{"formula": "Cs₃Cl₄", "sg": "I4/mmm", "xc": "DFT (PBE)", "density [g/cm³]": 2.58, "energy above competing phases [meV/atom]": 23, "cohesive energy [eV/atom]": 2.85}
{"formula": "Cs₂MoBr₂Cl₄", "sg": "I4/mmm", "xc": "r²SCAN+U+rVV10", "volume [Å³/atom]": 31.1}